With r2SCAN, we obtain for an As atom occupying a S lattice site (As_S) (site 5 of 8) in MgCd4Zn3S8 (space group P3m1) (1 in 24) a lattice parameter along the a axis of 3.993 Å, a c of 26.57 Å, a ⟨d⟩ from the doped site to its 4 NNs of 2.523 Å and a ΔV_atom/V_atom of 0.523 %.
Calculations on Ti3Co5Al2 (space group P4/mmm) with PBEsol+DMFT yield a largest paramagnetic-state d-shell local moment at long times of 0.569 μB, a largest instantaneous d-shell magnetic moment of 1.605 μB and a mass enhancement m*/m of 1.657.
With HSE06, we obtain for BaRu2O6 (100) (space group Pbam) (6.0 Å film) a D(E) averaged from about 0.2 eV below to about 0.2 eV above EF of 0.224 states/eV per atom.
Calculations on GeSi6C6Sn (space group Cm) with OFR2 yield a D(E) averaged from about 0.4 eV below to about 0.4 eV above EF of 0.077 states/eV per atom.
With r²SCAN+D4, we obtain for La6SbBi5 (010) (space group C2/m) (20.8 Å film) a calculated VBM–CBM gap of 0.0 eV.
Calculations on MnFe3Ni2 (space group C2/m) with MACE-MPA-0 (machine-learned potential) (remark: without LO-TO splitting) yield a highest Γ-point phonon frequency of 265 cm⁻¹.
With PBEsol, we obtain for the (010) surface of SrRh2Bi2 (space group P21/m) (4.7 Å film) a WF of 3.4 eV.
Calculations on Nb3N2 (space group R-3c) with HSE06 (remark: doubtful: it includes the strain energy of another functional's geometry) yield an E_form of -1.1 eV/atom.